Computed values

tetragonal Mn₂CoZn (No. 99), +1.5% biaxial strain in the (100) plane, other dimensions held by PBEsol => lowest zone-center optical phonon frequency (negative if imaginary) 155.8 cm⁻¹
monoclinic SrNb₂S₆ (No. 12) by PBEsol => lowest zone-center optical phonon frequency (negative if imaginary) 48.70 cm⁻¹
rhombohedral Sr₂PdSe (No. 166) by PBEsol => enthalpy of formation -1.15 eV per atom
rhombohedral BaTiO3 (R3m), +0.75% uniaxial strain along [11-20] by optB86b-vdW => strain energy Es 0.344 meV/atom, σ (uniaxial, tension positive) 1.088 GPa
tetragonal BaPb₃O₄ (No. 107) by r2SCAN (remark: doubtful: two programs disagree under PBEsol) => lattice parameter c 9.982 angstrom
tetragonal Lu₂PdAg (No. 123), on the lattice of Y2PdAg by PBEsol+DMFT => theoretical bandgap energy 0.00 eV
monoclinic dicobalt boride (No. 12) by PBEsol+DMFT => largest local d moment surviving at long times in the paramagnet 0.517 μB, highest instantaneous on-site magnetic moment of the d electrons 1.507 μB, ratio of the quasiparticle effective mass to the band mass 1.826
monoclinic YScIn₂N₄ (No. 12) by LDA => atomic volume 12.4 Å3/atom
trigonal Cd₂PbS₂Te (No. 156) by r2SCAN => enthalpy of formation -0.58 eV per atom
hexagonal LaTlO₃ (No. 194), on the lattice of LaInO3 by LDA => theoretical bandgap energy 1.26 eV
monoclinic ordered In₀.₂₅Al₀.₇₅N (No. 6), on the lattice of GaAl3N4 by EV93 => theoretical bandgap energy 2.78 eV
rhombohedral TiSnPtS₆ (No. 146), +2.4% biaxial strain in the (0001) plane by SevenNet-0+D3(BJ) (machine-learned potential) (remark: doubtful: it relaxed to a cell whose proportions differ from the given one's by over 8%; without LO-TO splitting) => maximum zone-center phonon frequency (no LO-TO splitting) 321 cm⁻¹